Calculated properties

tetragonal Mg4BeSe5 (space group I-4, no. 82) was studied in DD-r2SCANH, where its computed smallest direct gap equals 4.638 eV. Within r2SCAN+rVV10, GaPOS3 (space group P1) (-1.2% uniaxial strain along [001]) is found to have an energy relative to the unstrained cell of 0.279 meV/atom and a uniaxial stress, positive in tension of -0.365 GPa.